Crystal & Symmetry & Case & Method & Remark & Result \\
\hline
Si & Fd-3m & interstitial Si at the perfect screw dislocation, Burgers vector 1/2⟨110⟩, line along ⟨110⟩, core structure: glide set, reconstructed with a double period, one defect per 15.4 Å of line & HSE06 on r2SCAN geometries & the same calculation in r2SCAN missed its lab check; may include the metastable core's own relaxation; the clean core has a lower form & defect–dislocation binding energy at EF = EV + 0.22 eV, positive for attraction 1.77 eV; defect–dislocation binding energy at EF = EV + 0.95 eV, positive for attraction 2.93 eV \\
GaAs & F-43m & interstitial F at the core of the 30° Shockley partial dislocation with As core atoms, Burgers vector 1/6⟨112⟩, line along ⟨110⟩, glide plane (111), core structure: glide set, with its core atoms paired along the line, one defect per 16.0 Å of line & r2SCAN & this method missed its lab check in Si; includes the potential of a charged line, which depends on the cell & defect–dislocation binding energy at EF = EV + 0.1 eV, positive for attraction 1.14 eV; defect–dislocation binding energy at EF = EV + 0.65 eV, positive for attraction 1.14 eV \\
AlSb & F-43m & substitutional Si on the Al site at the Al-core 30° Shockley partial, Burgers vector 1/6⟨112⟩, line along ⟨110⟩, glide plane (111), core structure: glide set, with its core atoms paired along the line, one defect per 17.5 Å of line & HSE06 on r2SCAN geometries & the same calculation in r2SCAN missed its lab check in Si; includes the potential of a charged line, which depends on the cell & defect–dislocation binding energy at EF = EV + 0.28 eV, positive for attraction 0.84 eV; defect–dislocation binding energy at EF = EV + 1.35 eV, positive for attraction 0.84 eV \\
SiC & P63mc & Nb on Si's site at the C core of the basal 90° Shockley partial, 4H polytype, Burgers vector 1/3⟨1-100⟩, line along ⟨11-20⟩, glide plane (0001), core structure: glide set, with the single-period reconstruction, one defect per 12.3 Å of line & HSE06 on r2SCAN geometries & the same calculation in r2SCAN missed its lab check in Si & defect–dislocation binding energy at EF = EV + 0.51 eV, positive for attraction 1.48 eV; defect–dislocation binding energy at EF = EV + 2.61 eV, positive for attraction 3.02 eV \\
Ge & Fd-3m & interstitial O at the Lomer edge dislocation, Burgers vector 1/2⟨110⟩, line along ⟨110⟩, glide plane (001), core structure: 5/7 ring, one defect per 16.1 Å of line & r2SCAN & this method missed its lab check in Si; the clean dislocation would itself be charged; the crystal between the cell's cores is strongly sheared & Eb to the dislocation (q = 0, Eb > 0 attractive) 1.25 eV \\
InP & F-43m & Ge on P's site at the In core of the 90° Shockley partial, Burgers vector 1/6⟨112⟩, line along ⟨110⟩, glide plane (111), core structure: glide set, with the double-period reconstruction, one defect per 16.7 Å of line & r2SCAN & this method missed its lab check in Si; includes the potential of a charged line, which depends on the cell & binding energy to the dislocation, positive if they attract, Fermi level 64% of the way up the gap, charge +1 at the core and -1 in the bulk 0.73 eV; Eb to the dislocation (q = +1, Eb > 0 attractive) 1.96 eV; Eb to the dislocation (q = -1, Eb > 0 attractive) 0.32 eV \\
GaSb & F-43m & interstitial Zn at the core of the 30° Shockley partial dislocation with Ga core atoms, Burgers vector 1/6⟨112⟩, line along ⟨110⟩, glide plane (111), core structure: glide set, with its core atoms paired along the line, one defect per 17.3 Å of line & HSE06 on r2SCAN geometries & the same calculation in r2SCAN missed its lab check in Si; an electronic state is unsure & Eb to the dislocation (q = 0, Eb > 0 attractive) 0.81 eV \\
AlAs & F-43m & Be on Al's site at the As core of the 30° Shockley partial, Burgers vector 1/6⟨112⟩, line along ⟨110⟩, glide plane (111), core structure: glide set, with its core atoms paired along the line, one defect per 16.1 Å of line & r2SCAN & this method missed its lab check in Si; includes the potential of a charged line, which depends on the cell & defect–dislocation binding energy at EF = EV + 0.69 eV, positive for attraction 0.31 eV; defect–dislocation binding energy at EF = EV + 1.05 eV, positive for attraction 0.31 eV \\
GaP & F-43m & Ga vacancy at the P core of the Lomer edge dislocation, Burgers vector 1/2⟨110⟩, line along ⟨110⟩, glide plane (001), core structure: 5/7 ring, one defect per 15.4 Å of line & r2SCAN & this method missed its lab check in Si; may be much too strong, as the cell's other dislocations add to the shear; includes the potential of a charged line, which depends on the cell; the crystal between the cell's cores is strongly sheared & defect–dislocation binding energy at EF = EV + 0.34 eV, positive for attraction 1.82 eV; defect–dislocation binding energy at EF = EV + 1.14 eV, positive for attraction 2.21 eV \\
Zr & P63/mmc & interstitial H atom at a prismatic edge dislocation with b = 1/3⟨11-20⟩, b = 1/3⟨11-20⟩, line direction [0001], slip plane (1-100), one defect per 10.2 Å of dislocation line & PBEsol & the same calculation in r2SCAN missed its lab check in other metals & binding energy to the dislocation (positive = attractive) 0.22 eV \\
ZnTe & F-43m & Na on Zn's site at the perfect screw dislocation, Burgers vector 1/2⟨110⟩, line along ⟨110⟩, lowest core structure found, one defect per 17.3 Å of line & HSE06 on r2SCAN geometries & the same calculation in r2SCAN missed its lab check in Si & defect–dislocation binding energy at EF = EV + 0.13 eV, positive for attraction 1.73 eV; defect–dislocation binding energy at EF = EV + 1.84 eV, positive for attraction 0.87 eV \\
AlN & P63mc & C on N's site at the threading edge (a-type) dislocation, Burgers vector 1/3⟨11-20⟩, line along [0001], glide plane (1-100), core structure: 4 ring, one defect per 10.0 Å of line & r2SCAN & this method missed its lab check in Si & Eb to the dislocation (q = -1, Eb > 0 attractive) 1.97 eV; Eb to the dislocation (q = +1, Eb > 0 attractive) 3.02 eV; Eb to the dislocation (q = 0, Eb > 0 attractive) 1.75 eV \\